Simulation summary

1. NaAgSe in Pnma: r2SCAN+rVV10, averaged at 300 K mean hole mass 0.53 mₑ
2. LiYPd in P-62m: r2SCAN meta-GGA volume 20.1 Å³ per atom
3. FeP4 in C2221: r2SCAN meta-GGA electronic permittivity 17.28, lowest optical vibration 176 cm⁻¹, highest vibration at Γ, with the longitudinal shift 527 cm⁻¹, largest principal refractive index 4.24, mean Born charge of Fe -5.83 e
4. CaSnSiS₄ in Pnma: HSE06 hybrid DFT calculated band gap 3.17 eV
5. In₂Mo₆Se₇ in R3: r2SCAN meta-GGA net magnetic moment 0.00 μB per atom
6. Y₂ZnSi₃ in P-6m2: DFT (PBEsol) phonon-limited resistivity at 300 K along the best direction 12.72 μΩ cm, ratio of the highest to the lowest resistivity by direction 2.28, phonon-limited resistivity at 77 K by Ziman's formula 1.98 μΩ cm, rise of the phonon-limited resistivity with temperature at 300 K 0.39 % per K, Drude lifetime of the electrons at 300 K 26.8 fs, plasma energy in PBEsol 3.42 eV
7. MgAg₅Zn₄ in P2₁: r2SCAN, for the best-conducting or the mean polarisation energy of the lowest plasmon for the best-conducting or the mean polarisation 8.44 eV
8. CaCo2Ge2 in I4/mmm, wavelength: 633, thickness: 10: DFT (PBEsol) chroma C* 7, share of sunlight that a flat surface absorbs 47 %, share of daylight that a film 10 nm thick passes 34 %, width of the hyperbolic range of photon energy 0.00 eV
9. Cs₂Mg(TeO₃)₂ in R-3m, start: r²SCAN: G₀W₀@r2SCAN least direct gap by G0W0 from r2SCAN 6.28 eV, excess of the least direct gap over the band gap by G0W0 from r2SCAN 0.00 eV
10. Cu2SiSeS2 in Imm2: HSE06 hybrid DFT calculated least direct gap 1.34 eV
11. BeCrO₄ in I-4: r2SCAN meta-GGA hole mass in the heaviest direction 7.26 mₑ, density-of-states mass of the holes 10.45 mₑ, holes' distance to the next band at their edge 0.00 eV, holes' least distance to the next band, among the states near their edge 0.00 eV
12. SnBrF in Pnma: HSE06 hybrid DFT calculated least direct gap 3.75 eV
13. Sr₂NH in R-3m: r2SCAN+rVV10 calculated band gap 2.06 eV
14. PbZn2S2 in P3m1, wavelength: 555, thickness: 200: DFT (PBEsol) redness a* 6, yellowness b* 4, chroma C* 7, share of sunlight that a flat surface absorbs 57 %, transmittance of daylight through a film 200 nm thick 0.0 %, width of the hyperbolic range of photon energy 0.24 eV
15. C15 ScAl₂: r2SCAN meta-GGA density 3.05 g/cm³, energy above competing phases -50 meV/atom, cohesive energy 4.27 eV/atom, states at Fermi level 0.57 per eV per atom [measured: density = 3.017 g/cm³ (X-ray density)]
16. AgCu3Ga6O9 in P21/m: r2SCAN meta-GGA volume 11.3 Å³ per atom